First-principles data

Crystal	Symmetry	System	Functional	Remark	Result
rhombohedral Ta2PtAl3	R-3m, no. 166	V_Pt^{0}, calculated in a cell of 24 atoms	HISS	-	near-Fermi-level density of states (DOS, window half-width ≈ 0.4 eV) 0.354 states/eV per atom
monoclinic HfNbNiGe2	C2/m, no. 12	-	optB88-vdW	-	near-Fermi-level density of states (DOS, window half-width ≈ 0.4 eV) 0.510 states/eV per atom
Pd12CuSn3	P4/mmm	Bi substituting for Sn (site 1 of 2), 1 in 6	DFT (PBEsol)	-	near-Fermi-level density of states (DOS, window half-width ≈ 0.4 eV) 0.689 states/eV per atom
tetragonal Cs2PdCuCl6	I4/mmm, no. 139	Cs_i^{0}, calculated in a cell of 30 atoms	r2SCAN meta-GGA	-	near-Fermi-level density of states (DOS, window half-width ≈ 0.4 eV) 0.198 states/eV per atom
TaNb2Mo5C8	Pm	-	DFT (PBEsol)	-	near-Fermi-level density of states (DOS, window half-width ≈ 0.4 eV) 0.467 states/eV per atom; highest Γ-point phonon frequency of the simulation cell 726.4 cm⁻¹; mixing enthalpy with respect to Fmm2 Ta3NbC4 and Fmm2 NbMo3C4 -0.367 meV atom⁻¹
tetragonal ScTi2Ga4	I4/mmm, no. 139	Ga_Sc^{0}, calculated in a cell of 28 atoms	MS-PBEl	-	near-Fermi-level density of states (DOS, window half-width ≈ 0.4 eV) 0.704 states/eV per atom
SrFe12O19	P63/mmc	neutral O vacancy (site 5 of 5), 64-atom cell	r2SCAN+rVV10	-	near-Fermi-level density of states (DOS, window half-width ≈ 0.4 eV) 0.319 states/eV per atom; spin polarization around the Fermi energy -52.79 %; net spin magnetisation per cell 117.9 μ_B; highest spin moment of any atom 4.097 μ_B
rhombohedral Hf2Mn3Fe	R-3m, no. 166	Hf_Fe^{0}, calculated in a cell of 24 atoms	DFT (PBEsol)	doubtful: the average over energy may be far from the value at the Fermi level itself, and can even change the other way	near-Fermi-level density of states (DOS, window half-width ≈ 0.4 eV) 1.149 states/eV per atom